PET-OMat-S (machine-learned potential) predicts that L12 TiZn3 (Pm-3m, #221) has a softest optical mode frequency at q = 0 (negative if unstable) of 141.1 cm^-1.

PET-OMat-S (machine-learned potential) gives MnSe (P6_3/mmc, #194) (under uniaxial strain of +0.5% in the [0001] direction) a softest optical mode frequency at q = 0 (negative if unstable) of 126.2 cm^-1.

Experimentally, unstrained GaN (wurtzite, P63mc) has an electronic permittivity of 5.35 (high-frequency) and a refractive index of 2.5 (298 K, near band gap energy). PBE gives GaN (under biaxial strain of +1% in the (0001) plane) a softest optical mode frequency at q = 0 (negative if unstable) of 137.1 cm^-1, an average high-frequency dielectric constant of 6.109 and a mean long-wavelength refractive index of 2.472.

PBEsol predicts that ZrO2 (P4_2/nmc, #137) (under uniaxial strain of -1% in the [001] direction) has a softest optical mode frequency at q = 0 (negative if unstable) of 124.9 cm^-1.

PET-MAD-S 1.6+D3(BJ) (machine-learned potential) gives a nanosheet of GaTe (ΔL/L0 = +3% along the in-plane direction orthogonal to a shortest lattice vector, other dimensions clamped) a softest optical mode frequency at q = 0 (negative if unstable) of 44.65 cm^-1.

Tersoff (force field) gives GeSi7 (P-43m, #215) (under biaxial strain of -1.2% in the (001) plane) a softest optical mode frequency at q = 0 (negative if unstable) of 199.6 cm^-1.

PBEsol predicts that LiPtCd2 (Fm-3m) (on the lattice of LiPtIn2) has a softest optical mode frequency at q = 0 (negative if unstable) of 116.7 cm^-1.

SevenNet-0 (machine-learned potential) predicts that SnZnO2 (P3m1, #156) has a softest optical mode frequency at q = 0 (negative if unstable) of 52.26 cm^-1.